{"compound": "dissociation of adsorbed NHNH into 2 adsorbed NH on Mo(321)", "method": "harmonic transition-state theory on optB88-vdW//rev-vdW-DF2", "remark": "the same calculation in rev-vdW-DF2 missed its lab check on barriers", "log10 of the rate constant of the forward reaction in s⁻¹ at 200 °C": 12.0, "log10 of the rate constant of the forward reaction in s⁻¹ at 300 °C": 12.2, "log10 of the rate constant of the forward reaction in s⁻¹ at 400 °C": 12.4, "base-10 logarithm of the per-site reverse rate constant in s⁻¹ at 300 °C and unit coverages": -9.4, "log10 of the reaction probability per incident gas molecule at 300 °C": 0.0}
{"compound": "reaction iPr-dad* → CH3CH(CH2)NCHCHNCH(CH3)CH3* + H* on Ni-terminated δ-Ni2Si(100) (axes b < a < c)", "system": "iPr-dad: 1,4-diisopropyl-1,4-diazabutadiene", "method": "harmonic transition-state theory on r2SCAN+rVV10//rev-vdW-DF2", "remark": "the same calculation in rev-vdW-DF2 missed its lab check on barriers", "log10 of the rate constant of the forward reaction in s⁻¹ at 200 °C": -1.0, "log10 of the rate constant of the forward reaction in s⁻¹ at 300 °C": 1.3, "log10 of the rate constant of the forward reaction in s⁻¹ at 400 °C": 2.9, "base-10 logarithm of the per-site reverse rate constant in s⁻¹ at 300 °C and unit coverages": 7.2, "log10 of the reaction probability per incident gas molecule at 300 °C": 0.0}
{"compound": "dissociation of adsorbed CH3CNC into adsorbed CH2CNC and H on Rh(111)", "method": "harmonic transition-state theory on optB88-vdW//rev-vdW-DF2", "remark": "the same calculation in rev-vdW-DF2 missed its lab check on barriers", "log10 of the rate constant of the forward reaction in s⁻¹ at 200 °C": 5.3, "log10 of the rate constant of the forward reaction in s⁻¹ at 300 °C": 6.5, "log10 of the rate constant of the forward reaction in s⁻¹ at 400 °C": 7.3, "base-10 logarithm of the per-site reverse rate constant in s⁻¹ at 300 °C and unit coverages": 7.5}
{"compound": "Ru(CH3)F4(ads) → RuF4(ads) + CH3(ads) on Ru(0001)", "method": "harmonic transition-state theory on optB88-vdW//rev-vdW-DF2", "remark": "the same calculation in rev-vdW-DF2 missed its lab check on barriers; further bonds break past the saddle", "log10 of the rate constant of the forward reaction in s⁻¹ at 200 °C": 9.7, "log10 of the rate constant of the forward reaction in s⁻¹ at 300 °C": 10.2, "log10 of the rate constant of the forward reaction in s⁻¹ at 400 °C": 10.5, "base-10 logarithm of the per-site reverse rate constant in s⁻¹ at 300 °C and unit coverages": 5.6}
{"compound": "the reaction SiF2N(CH3)2* → N(CH3)2* + SiF2* on Si-terminated tetragonal MoSi2(112)", "method": "harmonic transition-state theory on optB88-vdW//rev-vdW-DF2", "remark": "the same calculation in rev-vdW-DF2 missed its lab check on barriers", "log10 of the rate constant of the forward reaction in s⁻¹ at 200 °C": 6.2, "log10 of the rate constant of the forward reaction in s⁻¹ at 300 °C": 7.4, "log10 of the rate constant of the forward reaction in s⁻¹ at 400 °C": 8.3, "base-10 logarithm of the per-site reverse rate constant in s⁻¹ at 300 °C and unit coverages": 9.5}
{"compound": "the reaction Mo(HBr)NBr* → MoNBr* + HBr* on Mo/N-terminated β-Mo2N(001)", "method": "harmonic transition-state theory on optB88-vdW//rev-vdW-DF2", "remark": "the same calculation in rev-vdW-DF2 missed its lab check on barriers", "log10 of the rate constant of the forward reaction in s⁻¹ at 200 °C": 10.4, "log10 of the rate constant of the forward reaction in s⁻¹ at 300 °C": 10.7, "log10 of the rate constant of the forward reaction in s⁻¹ at 400 °C": 11.0, "base-10 logarithm of the per-site reverse rate constant in s⁻¹ at 300 °C and unit coverages": 8.8}
{"compound": "H loss from CH2CH* to give CH2C* and H* on Si-terminated C49-TiSi2(021) (a axis shortest, b axis longest)", "method": "harmonic transition-state theory on r2SCAN+rVV10//rev-vdW-DF2", "remark": "the same calculation in rev-vdW-DF2 missed its lab check on barriers", "log10 of the rate constant of the forward reaction in s⁻¹ at 200 °C": 6.6, "log10 of the rate constant of the forward reaction in s⁻¹ at 300 °C": 7.7, "log10 of the rate constant of the forward reaction in s⁻¹ at 400 °C": 8.5, "base-10 logarithm of the per-site reverse rate constant in s⁻¹ at 300 °C and unit coverages": 8.1}
{"compound": "dissociation of adsorbed CH2NC into adsorbed CH2 and adsorbed CN on the Ru/Si-terminated (110) surface of CsCl-type RuSi", "method": "harmonic transition-state theory on rev-vdW-DF2", "remark": "this method missed its lab check on barriers", "log10 of the rate constant of the forward reaction in s⁻¹ at 200 °C": 3.9, "log10 of the rate constant of the forward reaction in s⁻¹ at 300 °C": 5.6, "log10 of the rate constant of the forward reaction in s⁻¹ at 400 °C": 6.8, "base-10 logarithm of the per-site reverse rate constant in s⁻¹ at 300 °C and unit coverages": 6.9}
{"compound": "the reaction IrO(chd)* → IrO* + chd* on Ir(111)", "system": "chd: 1,3-cyclohexadiene", "method": "harmonic transition-state theory on rev-vdW-DF2", "remark": "this method missed its lab check on barriers", "log10 of the rate constant of the forward reaction in s⁻¹ at 200 °C": -2.4, "log10 of the rate constant of the forward reaction in s⁻¹ at 300 °C": 0.2, "log10 of the rate constant of the forward reaction in s⁻¹ at 400 °C": 2.0, "base-10 logarithm of the per-site reverse rate constant in s⁻¹ at 300 °C and unit coverages": -6.0}
{"compound": "reaction Al(acac)(CH3)* → Al(acac)* + CH3* on Al/Co-terminated CoAl(110)", "system": "acac: acetylacetonate", "method": "harmonic transition-state theory on rev-vdW-DF2", "remark": "this method missed its lab check on barriers; the program warned about an electronic state", "log10 of the rate constant of the forward reaction in s⁻¹ at 200 °C": 8.2, "log10 of the rate constant of the forward reaction in s⁻¹ at 300 °C": 9.3, "log10 of the rate constant of the forward reaction in s⁻¹ at 400 °C": 10.1}
{"compound": "dissociation step *Al(CH3)Br → *AlBr + *CH3 on the (111) facet of Al3Sc terminated by both Al and Sc", "method": "harmonic transition-state theory on optB88-vdW//rev-vdW-DF2", "remark": "the same calculation in rev-vdW-DF2 missed its lab check on barriers", "log10 of the rate constant of the forward reaction in s⁻¹ at 200 °C": -0.4, "log10 of the rate constant of the forward reaction in s⁻¹ at 300 °C": 1.8, "log10 of the rate constant of the forward reaction in s⁻¹ at 400 °C": 3.3, "base-10 logarithm of the per-site reverse rate constant in s⁻¹ at 300 °C and unit coverages": 6.1}
{"compound": "Ni(CH2CHCH2)_ads + H_ads -> Ni_ads + CH3CHCH2_ads on NiSi2(111) (Si-terminated)", "method": "harmonic transition-state theory on r2SCAN+rVV10//rev-vdW-DF2", "remark": "the same calculation in rev-vdW-DF2 missed its lab check on barriers; the saddle is only one stage's, and another may be higher; DFT didn't follow the whole path", "log10 of the site-normalized forward rate constant in s⁻¹ at unit coverages, 200 °C": -10.7, "log10 of the site-normalized forward rate constant in s⁻¹ at unit coverages, 300 °C": -6.5, "log10 of the site-normalized forward rate constant in s⁻¹ at unit coverages, 400 °C": -3.5, "base-10 logarithm of the per-site reverse rate constant in s⁻¹ at 300 °C and unit coverages": -3.4}
{"compound": "EtCp–SiI2 bond cleavage in adsorbed cyclo[C(CH2CH3)(SiI2)CHCHCHCH] on Si-terminated CoSi2(111) (both fragments adsorbed)", "method": "harmonic transition-state theory on RPBE//rev-vdW-DF2", "log10 of the rate constant of the forward reaction in s⁻¹ at 200 °C": 6.8, "log10 of the rate constant of the forward reaction in s⁻¹ at 300 °C": 7.9, "log10 of the rate constant of the forward reaction in s⁻¹ at 400 °C": 8.6, "base-10 logarithm of the per-site reverse rate constant in s⁻¹ at 300 °C and unit coverages": 2.4}
{"compound": "reaction Al(CH3CH(CH2)CH3)3Cl* + Ti(N(CH3)2)2Cl* → Ti(CH3CH(CH2)CH3)(N(CH3)2)2Cl* + Al(CH3CH(CH2)CH3)2Cl* on Al-terminated Al3Ti(110)", "method": "harmonic transition-state theory on RPBE//rev-vdW-DF2", "remark": "only an estimate, as no saddle converged", "log10 of the site-normalized forward rate constant in s⁻¹ at unit coverages, 200 °C": -10.1, "log10 of the site-normalized forward rate constant in s⁻¹ at unit coverages, 300 °C": -6.5, "log10 of the site-normalized forward rate constant in s⁻¹ at unit coverages, 400 °C": -3.9, "base-10 logarithm of the per-site reverse rate constant in s⁻¹ at 300 °C and unit coverages": 2.4}
{"compound": "the reaction C2* → 2 C* on Si-terminated Mo3Si(110)", "method": "harmonic transition-state theory on r2SCAN+rVV10//rev-vdW-DF2", "remark": "the same calculation in rev-vdW-DF2 missed its lab check on barriers", "log10 of the rate constant of the forward reaction in s⁻¹ at 200 °C": -6.5, "log10 of the rate constant of the forward reaction in s⁻¹ at 300 °C": -3.1, "log10 of the rate constant of the forward reaction in s⁻¹ at 400 °C": -0.7, "base-10 logarithm of the per-site reverse rate constant in s⁻¹ at 300 °C and unit coverages": 10.2}
{"compound": "cyclo[CH(SiI)CHCHCHCH]* → C5H5* + SiI* on the Si-terminated (011) surface of MnP-type RhSi (b < a < c)", "method": "harmonic transition-state theory on r2SCAN+rVV10//rev-vdW-DF2", "remark": "the same calculation in rev-vdW-DF2 missed its lab check on barriers; further bonds break past the saddle", "log10 of the rate constant of the forward reaction in s⁻¹ at 200 °C": 5.5, "log10 of the rate constant of the forward reaction in s⁻¹ at 300 °C": 6.9, "log10 of the rate constant of the forward reaction in s⁻¹ at 400 °C": 7.9, "base-10 logarithm of the per-site reverse rate constant in s⁻¹ at 300 °C and unit coverages": 11.7}
{"compound": "the reaction Rh(CH3CH(CH2)CH3)(CO)2* → Rh(CH3C(CH2)CH3)(CO)2* + H* on Al/Rh-terminated RhAl(110)", "method": "harmonic transition-state theory on RPBE//rev-vdW-DF2", "remark": "the barrier may be too low, as DFT didn't follow the whole path", "log10 of the rate constant of the forward reaction in s⁻¹ at 200 °C": 10.8, "log10 of the rate constant of the forward reaction in s⁻¹ at 300 °C": 11.2, "log10 of the rate constant of the forward reaction in s⁻¹ at 400 °C": 11.5, "base-10 logarithm of the per-site reverse rate constant in s⁻¹ at 300 °C and unit coverages": 3.7}
{"compound": "the reaction CH3CH(CH3)NC(CH3)NC(CH2)CH3* → CH3CH(CH3)NC(CH3)NC(CH2)CH2* + H* on Cu(111)", "method": "harmonic transition-state theory on optB88-vdW//rev-vdW-DF2", "remark": "the same calculation in rev-vdW-DF2 missed its lab check on barriers", "log10 of the rate constant of the forward reaction in s⁻¹ at 200 °C": 2.7, "log10 of the rate constant of the forward reaction in s⁻¹ at 300 °C": 4.5, "log10 of the rate constant of the forward reaction in s⁻¹ at 400 °C": 5.7, "base-10 logarithm of the per-site reverse rate constant in s⁻¹ at 300 °C and unit coverages": 7.4}
{"compound": "I loss from Ta(NH3)I2* to give Ta(NH3)I* and I* on the N-terminated (10-11) facet of epsilon-TaN", "method": "harmonic transition-state theory on optB88-vdW//rev-vdW-DF2", "remark": "the same calculation in rev-vdW-DF2 missed its lab check on barriers", "log10 of the rate constant of the forward reaction in s⁻¹ at 200 °C": 12.5, "log10 of the rate constant of the forward reaction in s⁻¹ at 300 °C": 12.5, "log10 of the rate constant of the forward reaction in s⁻¹ at 400 °C": 12.6, "base-10 logarithm of the per-site reverse rate constant in s⁻¹ at 300 °C and unit coverages": 11.0}
{"compound": "reaction Al(C2H5)(EtCp)* → Al(C2H5)* + (EtCp)* on Al-terminated RuAl(100)", "method": "harmonic transition-state theory on optB88-vdW//rev-vdW-DF2", "remark": "the same calculation in rev-vdW-DF2 missed its lab check on barriers", "log10 of the rate constant of the forward reaction in s⁻¹ at 200 °C": 7.2, "log10 of the rate constant of the forward reaction in s⁻¹ at 300 °C": 8.4, "log10 of the rate constant of the forward reaction in s⁻¹ at 400 °C": 9.3, "base-10 logarithm of the per-site reverse rate constant in s⁻¹ at 300 °C and unit coverages": 9.5}
{"compound": "the reaction AlH(CH3)* → AlH* + CH3* on Al-terminated Al3Ta(110)", "method": "harmonic transition-state theory on rev-vdW-DF2", "remark": "this method missed its lab check on barriers", "log10 of the rate constant of the forward reaction in s⁻¹ at 200 °C": 4.2, "log10 of the rate constant of the forward reaction in s⁻¹ at 300 °C": 5.6, "log10 of the rate constant of the forward reaction in s⁻¹ at 400 °C": 6.5, "base-10 logarithm of the per-site reverse rate constant in s⁻¹ at 300 °C and unit coverages": 11.1}
{"compound": "the reaction CH2CC* → CHCC* + H* on Co(0001)", "method": "harmonic transition-state theory on r2SCAN+rVV10//rev-vdW-DF2", "remark": "the same calculation in rev-vdW-DF2 missed its lab check on barriers", "log10 of the rate constant of the forward reaction in s⁻¹ at 200 °C": 3.8, "log10 of the rate constant of the forward reaction in s⁻¹ at 300 °C": 5.4, "log10 of the rate constant of the forward reaction in s⁻¹ at 400 °C": 6.6, "base-10 logarithm of the per-site reverse rate constant in s⁻¹ at 300 °C and unit coverages": 5.4}
{"compound": "cleavage of fluorine from surface-bound SiH2F2, with SiH2F and F both staying adsorbed, on tetragonal WSi2(112) terminated by silicon", "method": "harmonic transition-state theory on rev-vdW-DF2", "remark": "this method missed its lab check on barriers", "log10 of the rate constant of the forward reaction in s⁻¹ at 200 °C": 5.6, "log10 of the rate constant of the forward reaction in s⁻¹ at 300 °C": 6.5, "log10 of the rate constant of the forward reaction in s⁻¹ at 400 °C": 7.2, "base-10 logarithm of the per-site reverse rate constant in s⁻¹ at 300 °C and unit coverages": -1.3, "log10 of the reaction probability per incident gas molecule at 300 °C": -6.6}
{"compound": "elementary step SiH3SiH2SiH2* + * → SiH3SiH2* + SiH2* on Si-terminated Mo5Si3(110)", "method": "harmonic transition-state theory on r2SCAN+rVV10//rev-vdW-DF2", "remark": "the same calculation in rev-vdW-DF2 missed its lab check on barriers; a bond is so stretched that an adsorbate may be little more than its pieces", "log10 of the rate constant of the forward reaction in s⁻¹ at 200 °C": 7.3, "log10 of the rate constant of the forward reaction in s⁻¹ at 300 °C": 8.3, "log10 of the rate constant of the forward reaction in s⁻¹ at 400 °C": 8.9}
{"compound": "the reaction SiH2CH3* → SiHCH3* + H* on Ni/Si-terminated NiSi(111)", "method": "harmonic transition-state theory on rev-vdW-DF2", "remark": "this method missed its lab check on barriers", "log10 of the rate constant of the forward reaction in s⁻¹ at 200 °C": 8.7, "log10 of the rate constant of the forward reaction in s⁻¹ at 300 °C": 9.4, "log10 of the rate constant of the forward reaction in s⁻¹ at 400 °C": 9.9, "base-10 logarithm of the per-site reverse rate constant in s⁻¹ at 300 °C and unit coverages": 5.8}